Q: What does DFT (r2SCAN) give for NbZn2Ge in I4/mmm?
A: The mass per unit volume is 7.90 g cm⁻³, the cohesive energy per atom is 3.46 eV/atom and the density of states at the Fermi energy is 0.408 per eV per atom.

Task: estimate the DFT (r2SCAN) result for Sr3Be2P2F4 in I4/mmm.
Answer: mass per unit volume 3.88 g cm⁻³ and cohesive energy per atom 4.81 eV/atom

Q: What does r2SCAN+rVV10 give for In2Te in P-3m1?
A: The mass per unit volume is 6.56 g cm⁻³, the decomposition energy ΔE_d (compound minus competing phases) is 24 meV per atom, the cohesive energy per atom is 2.87 eV/atom and the density of states at the Fermi energy is 0.32 per eV per atom.
Experimentally, In2Te (phase not stated) has a density of 6.47 g/cm³.

Q: What does r2SCAN+rVV10 give for RaInPbH in Pmn21?
A: The mass per unit volume is 7.95 g cm⁻³, the decomposition energy ΔE_d (compound minus competing phases) is 38 meV per atom and the cohesive energy per atom is 2.90 eV/atom.

Q: What does DFT (PBEsol) give for Hg3(BO3)2 in R-3c?
A: The mass per unit volume is 7.73 g cm⁻³.

Q: What does r2SCAN+rVV10 give for La2Ni2CuBi4 in P4mm (no spin)?
A: The mass per unit volume is 9.92 g cm⁻³, the cohesive energy per atom is 4.12 eV/atom and the density of states at the Fermi energy is 0.434 per eV per atom.

Q: What does r2SCAN+rVV10 give for CsYTe2 in R-3m?
A: The mass per unit volume is 5.09 g cm⁻³, the decomposition energy ΔE_d (compound minus competing phases) is -88 meV per atom and the cohesive energy per atom is 4.20 eV/atom.

Q: What does DFT (r2SCAN) give for BaMgGeS4 in I-4?
A: The mass per unit volume is 3.24 g cm⁻³, the decomposition energy ΔE_d (compound minus competing phases) is 42 meV per atom and the cohesive energy per atom is 4.18 eV/atom.